First-principles data

LAK on r2SCAN geometries predicts that a Ga atom (bonded to 4 O at 1.81 to 1.91 Å) in non-crystalline Ga-Zn oxide of metal composition Ga:Zn = 1:1 (pristine, quenched model 5) (remark: such values missed their lab check; a learned potential made the glass) has a NQCC C_Q for Ga-71 of -17.4 MHz.
LAK on r2SCAN geometries predicts that a Ga atom (bonded to 5 O; 3.93 Å from the defect) at an O vacancy holding two H (charge 0; as two H on metals; the missing O was bonded to 2 In and 1 Ga; nearest metals Ga at 1.7 Å, In at 2.2 Å, In at 2.2 Å, In at 3.6 Å and Ga at 3.7 Å) in non-crystalline In-Ga oxide of metal composition In:Ga = 1:1 (remark: such values missed their lab check; a learned potential made the glass) has a NQCC C_Q for Ga-71 of 20.5 MHz.
HSE06 on r2SCAN geometries gives a Ga atom (bonded to 6 O; to 5 O without the defect; 3.41 Å from the defect) at an O vacancy (charge +2; the missing O was bonded to 2 In and 1 Ga; nearest metals Ga at 2.0 Å, In at 2.2 Å, In at 2.6 Å, In at 3.0 Å and Ga at 3.4 Å) in non-crystalline In-Ga oxide of metal composition In:Ga = 2:1 (remark: such values missed their lab check; a learned potential made the glass) a NQCC C_Q for Ga-71 of -14.2 MHz.
HSE06 on r2SCAN geometries predicts that a Ga atom (bonded to 5 O; 3.80 Å from the defect) at interstitial H (charge -1; as H on metal; nearest metals Ga at 1.7 Å, Ga at 1.9 Å, Ga at 2.7 Å, Ga at 3.3 Å and Ga at 3.4 Å) in non-crystalline Ga-Zn oxide of metal composition Ga:Zn = 5:1 (remark: such values missed their lab check; a learned potential made the glass; usually not the lowest form at this charge) has a NQCC C_Q for Ga-71 of -24.5 MHz.
r2SCAN gives a Ga atom (bonded to 5 O; 3.90 Å from the defect) at interstitial H (charge -1; as H on metal; nearest metals Ga at 1.9 Å, Ga at 2.0 Å, In at 2.0 Å, Zn at 2.6 Å and In at 3.3 Å) in amorphous phase of In-Ga-Zn-O with 2:3:1 cation stoichiometry (remark: such values missed their lab check; a learned potential made the glass; usually not the lowest form at this charge) a NQCC C_Q for Ga-71 of 19.9 MHz and a ηQ of 0.75.
LAK on r2SCAN geometries predicts that a Ga atom (bonded to 4 O; 3.80 Å from the defect) at an O vacancy (charge +2; the missing O was bonded to 1 Ga and 2 Zn; nearest metals Zn at 1.8 Å, Ga at 2.4 Å, Zn at 2.5 Å, Zn at 2.7 Å and Ga at 2.8 Å) in amorphous In-Ga-Zn oxide (In:Ga:Zn = 1:3:6) (remark: such values missed their lab check; a learned potential made the glass; includes a lasting rearrangement of the glass) has a NQCC C_Q for Ga-71 of 15.9 MHz.
r2SCAN with semicore states gives a Ga atom (bonded to 4 O at 1.80 to 1.89 Å) in non-crystalline In-Ga oxide of metal composition In:Ga = 1:2 (pristine, quenched model 4) (remark: such values missed their lab check; a learned potential made the glass; the sign means little, as η is near 1) a NQCC C_Q for Ga-71 of 20.9 MHz.
LAK on r2SCAN geometries gives a Ga atom (bonded to 5 O; 3.91 Å from the defect) at an O vacancy holding one H (charge +1; as H on metal; the missing O was bonded to 2 Ga and 2 Zn; nearest metals Ga at 1.7 Å, Ga at 2.2 Å, Zn at 2.5 Å, Zn at 2.5 Å and Zn at 2.9 Å) in non-crystalline Ga-Zn oxide of metal composition Ga:Zn = 2:1 (remark: such values missed their lab check; a learned potential made the glass) a NQCC C_Q for Ga-71 of 28.9 MHz.
HSE06 on r2SCAN geometries predicts that a Ga atom (bonded to 4 O; 3.09 Å from the defect) at an O vacancy (charge 0; the missing O was bonded to 3 Ga; nearest metals Ga at 1.6 Å, Ga at 1.8 Å, Ga at 2.1 Å, Ga at 3.1 Å and Ga at 3.3 Å) in amorphous form of Ga2O3 (remark: such values missed their lab check; a learned potential made the glass) has a NQCC C_Q for Ga-71 of 18.5 MHz.
HSE06 on r2SCAN geometries gives a Ga atom (bonded to 4 O; 3.98 Å from the defect) at interstitial H (charge -1; as H on metal; nearest metals Ga at 1.7 Å, In at 2.1 Å, Zn at 3.5 Å, Ga at 3.6 Å and Ga at 3.8 Å) in amorphous phase of In-Ga-Zn-O with 1:2:1 cation stoichiometry (remark: such values missed their lab check; a learned potential made the glass; usually not the lowest form at this charge; includes a lasting rearrangement of the glass) a NQCC C_Q for Ga-71 of -18.9 MHz.
r2SCAN predicts that a Ga atom (bonded to 4 O; 3.86 Å from the defect) at interstitial H (charge -1; as H on metal; nearest metals Zn at 1.6 Å, Ga at 1.8 Å, Ga at 2.4 Å, Ga at 2.8 Å and Ga at 2.9 Å) in amorphous phase of In-Ga-Zn-O with 1:4:1 cation stoichiometry (remark: such values missed their lab check; a learned potential made the glass; usually not the lowest form at this charge; includes a lasting rearrangement of the glass) has a NQCC C_Q for Ga-71 of -30.5 MHz and a ηQ of 0.62.
r2SCAN with semicore states gives a Ga atom (bonded to 4 O at 1.85 to 1.88 Å) in non-crystalline In-Ga oxide of metal composition In:Ga = 1:5 (pristine, quenched model 3) (remark: such values missed their lab check; a learned potential made the glass) a NQCC C_Q for Ga-71 of -10.9 MHz.
HSE06 on r2SCAN geometries gives a Ga atom (bonded to 4 O; to 5 O without the defect; 2.75 Å from the defect) at an O vacancy with one H 3.7 Å away (charge -1; as H on metal; the missing O was bonded to 1 In, 1 Ga and 2 Zn; the metals nearest to the vacant site are Ga at 1.2 Å, Ga at 1.7 Å, Ga at 2.8 Å, Zn at 3.0 Å and In at 3.3 Å) in melt-quenched amorphous InGaZnO4 (quench rate 3 K/ps) (remark: such values missed their lab check; a learned potential made the glass; it may ionize in a larger cell; metals trap two of the electrons, and in HSE06 such forms are almost never as stable as charge +1) a NQCC C_Q for Ga-71 of 14.8 MHz.
LAK on r2SCAN geometries predicts that a Ga atom (bonded to 4 O; 3.05 Å from the defect) at interstitial H (charge -1; as H on metal; nearest metals In at 1.8 Å, Ga at 2.0 Å, Zn at 2.0 Å, Ga at 2.8 Å and Ga at 3.1 Å) in amorphous phase of In-Ga-Zn-O with 3:2:1 cation stoichiometry (remark: such values missed their lab check; a learned potential made the glass; usually not the lowest form at this charge; the sign means little, as η is near 1) has a NQCC C_Q for Ga-71 of -19.7 MHz.